Computed values

compound; space group; system; method; result
HfN2Nb; #194; constrained to the HfZrN2 lattice; DFT-HSE06; calculated electronic band gap 0.00 eV
InN3Sc2; #164; -3.6% isotropic strain within the (0001) plane; DFT-r2SCAN; cell volume per atom 11.2 A^3/atom
GeSe6Sn2; #12; -; rVV10; cell volume per atom 25.8 A^3/atom
Au2PdSn4; #166; under uniaxial strain of +3% in the [0001] direction; DFT-HSE06; "density of states within about 0.2 eV of the Fermi energy 0.366 states/eV per atom; strain energy 4.805 meV atom⁻¹; uniaxial stress (tension positive) 1.999 GPa"
AlGa3N2P2; #35; -; DFT-PBEsol; incompressibility 120 GPa
ZrNbRu2; Fm-3m; -; DFT-HSE06; calculated electronic band gap 0.00 eV
ZrNbN2; P-6; -; DFT-PBEsol; resistivity ρ at 300 K 80.0 micro-ohm cm
CsH2I; #59; +2.4% isotropic strain within the (001) plane; WC; "strain energy 1.535 meV atom⁻¹; mean in-plane stress (negative in compression) 0.331 GPa"